DFT-PBEsol predicts that Ga3AlPN2As (Pm) has a bulk modulus B_0 of 116 GPa.
r2SCAN+D4 predicts that the (110) surface of InGaNAs (Pmc21) (6.6 Å film) has a surface formation energy of 0.81 J/m^2.
DFT-r2SCAN predicts that the (001) surface of In8GaBi2 (Immm) (8.1 Å film) has a work function Φ of 4.21 eV.
DFT-r2SCAN predicts that the (010) surface of Ca2VO4 (Pbam) (4.6 Å film) has an electron affinity χ of 1.51 eV.